| Formula | Space group | Method | Result |
|---|---|---|---|
| Al2S3 | R-3 | DFT (PBEsol) | volume 17 Å³/atom |
| trigonal CaMg₅P₄ | P-3m1, No. 164 | DFT-LDA | mean electronic relative permittivity 8.749; long-wavelength refractive index (mean over directions) 2.958; birefringence (extraordinary less ordinary index) 0.107 |